[r2SCAN, harmonic] rhombohedral Sr4La4Al6WSiO24 in R3: min ω_opt(Γ) (r2SCAN, < 0 if imaginary) = 25 1/cm, r2SCAN frequency of the highest-lying Γ phonon before the LO-TO correction = 910 1/cm, lowest phonon frequency at cell-doubling wave vectors from r2SCAN (negative values denote imaginary modes) = 62 1/cm, r2SCAN imaginary soft-mode frequency (most negative value, 0 if none) = 0 1/cm, highest phonon frequency calculated with r2SCAN = 919 1/cm, phonon DOS centroid (r2SCAN) = 373 1/cm
[r2SCAN, harmonic] Ta2CP in P63/mmc: min ω_opt(Γ) (r2SCAN, < 0 if imaginary) = 90 1/cm, r2SCAN frequency of the highest-lying Γ phonon before the LO-TO correction = 629 1/cm, lowest phonon frequency at cell-doubling wave vectors from r2SCAN (negative values denote imaginary modes) = 57 1/cm, r2SCAN imaginary soft-mode frequency (most negative value, 0 if none) = 0 1/cm, highest phonon frequency calculated with r2SCAN = 638 1/cm, phonon DOS centroid (r2SCAN) = 305 1/cm
[r2SCAN, harmonic] cubic intermetallic VNiGa in F-43m, element: Ni: min ω_opt(Γ) (r2SCAN, < 0 if imaginary) = 244 1/cm, r2SCAN frequency of the highest-lying Γ phonon before the LO-TO correction = 288 1/cm, lowest phonon frequency at cell-doubling wave vectors from r2SCAN (negative values denote imaginary modes) = 134 1/cm, r2SCAN imaginary soft-mode frequency (most negative value, 0 if none) = 0 1/cm, highest phonon frequency calculated with r2SCAN = 329 1/cm, phonon DOS centroid (r2SCAN) = 222 1/cm
[r2SCAN, harmonic] MAX-phase Ti2GaC, element: Ga: min ω_opt(Γ) (r2SCAN, < 0 if imaginary) = 95 1/cm, r2SCAN frequency of the highest-lying Γ phonon before the LO-TO correction = 648 1/cm, lowest phonon frequency at cell-doubling wave vectors from r2SCAN (negative values denote imaginary modes) = 55 1/cm, r2SCAN imaginary soft-mode frequency (most negative value, 0 if none) = 0 1/cm, highest phonon frequency calculated with r2SCAN = 680 1/cm, phonon DOS centroid (r2SCAN) = 328 1/cm
[r2SCAN+rVV10, harmonic] BiScS3 in R3m: min ω_opt(Γ) (r2SCAN, < 0 if imaginary) = 61 1/cm, r2SCAN frequency of the highest-lying Γ phonon before the LO-TO correction = 324 1/cm, lowest phonon frequency at cell-doubling wave vectors from r2SCAN (negative values denote imaginary modes) = 19 1/cm, r2SCAN imaginary soft-mode frequency (most negative value, 0 if none) = 0 1/cm, highest phonon frequency calculated with r2SCAN = 349 1/cm, phonon DOS centroid (r2SCAN) = 188 1/cm
[r2SCAN+rVV10, harmonic] monoclinic Pb3Bi2Te6 (lead bismuth telluride) in C2/m: min ω_opt(Γ) (r2SCAN, < 0 if imaginary) = 23 1/cm, r2SCAN frequency of the highest-lying Γ phonon before the LO-TO correction = 118 1/cm, lowest phonon frequency at cell-doubling wave vectors from r2SCAN (negative values denote imaginary modes) = 20 1/cm, highest phonon frequency calculated with r2SCAN = 130 1/cm
[r2SCAN, harmonic] tetragonal intermetallic MnPd8 in I4/mmm: min ω_opt(Γ) (r2SCAN, < 0 if imaginary) = 119 1/cm, r2SCAN frequency of the highest-lying Γ phonon before the LO-TO correction = 202 1/cm, lowest phonon frequency at cell-doubling wave vectors from r2SCAN (negative values denote imaginary modes) = 64 1/cm, r2SCAN imaginary soft-mode frequency (most negative value, 0 if none) = 0 1/cm, highest phonon frequency calculated with r2SCAN = 224 1/cm, phonon DOS centroid (r2SCAN) = 147 1/cm
[r2SCAN+rVV10, harmonic] rhombohedral intermetallic Cs8AuTl6In5 in R-3c, element: Au: min ω_opt(Γ) (r2SCAN, < 0 if imaginary) = 18 1/cm, r2SCAN frequency of the highest-lying Γ phonon before the LO-TO correction = 141 1/cm, r2SCAN imaginary soft-mode frequency (most negative value, 0 if none) = 0 1/cm, highest phonon frequency calculated with r2SCAN = 141 1/cm, phonon DOS centroid (r2SCAN) = 59 1/cm, high-to-low edge ratio of the lowest-lying vibrational band gap at the r2SCAN level (1 if no gap opens) = 1.12
[r2SCAN, harmonic] cubic Cs2NaSbF6 in Fm-3m, element: F: min ω_opt(Γ) (r2SCAN, < 0 if imaginary) = 69 1/cm, r2SCAN frequency of the highest-lying Γ phonon before the LO-TO correction = 443 1/cm, lowest phonon frequency at cell-doubling wave vectors from r2SCAN (negative values denote imaginary modes) = -83 1/cm, r2SCAN imaginary soft-mode frequency (most negative value, 0 if none) = -83 1/cm, highest phonon frequency calculated with r2SCAN = 443 1/cm
[r2SCAN+rVV10, harmonic] Cs7Ag4 in C2/m: min ω_opt(Γ) (r2SCAN, < 0 if imaginary) = 3 1/cm, r2SCAN frequency of the highest-lying Γ phonon before the LO-TO correction = 195 1/cm, lowest phonon frequency at cell-doubling wave vectors from r2SCAN (negative values denote imaginary modes) = 1 1/cm, r2SCAN imaginary soft-mode frequency (most negative value, 0 if none) = 0 1/cm, highest phonon frequency calculated with r2SCAN = 195 1/cm, phonon DOS centroid (r2SCAN) = 53 1/cm
[harmonic phonons (r2SCAN, with PBEsol+U's Born charges)] NiAs-type VTe in P63/mmc: min ω_opt(Γ) (r2SCAN, < 0 if imaginary) = 134 1/cm, r2SCAN frequency of the highest-lying Γ phonon before the LO-TO correction = 211 1/cm, lowest phonon frequency at cell-doubling wave vectors from r2SCAN (negative values denote imaginary modes) = 82 1/cm, r2SCAN imaginary soft-mode frequency (most negative value, 0 if none) = 0 1/cm, highest phonon frequency calculated with r2SCAN = 224 1/cm, phonon DOS centroid (r2SCAN) = 150 1/cm
[r2SCAN, harmonic] hexagonal intermetallic IrBe in P-6m2: min ω_opt(Γ) (r2SCAN, < 0 if imaginary) = 372 1/cm, r2SCAN frequency of the highest-lying Γ phonon before the LO-TO correction = 544 1/cm, lowest phonon frequency at cell-doubling wave vectors from r2SCAN (negative values denote imaginary modes) = 66 1/cm, r2SCAN imaginary soft-mode frequency (most negative value, 0 if none) = 0 1/cm, highest phonon frequency calculated with r2SCAN = 679 1/cm, phonon DOS centroid (r2SCAN) = 285 1/cm
[r2SCAN, harmonic] hexagonal intermetallic WAl3 in P63/mmc: min ω_opt(Γ) (r2SCAN, < 0 if imaginary) = -155 1/cm, r2SCAN frequency of the highest-lying Γ phonon before the LO-TO correction = 388 1/cm, lowest phonon frequency at cell-doubling wave vectors from r2SCAN (negative values denote imaginary modes) = -81 1/cm, r2SCAN imaginary soft-mode frequency (most negative value, 0 if none) = -155 1/cm, highest phonon frequency calculated with r2SCAN = 388 1/cm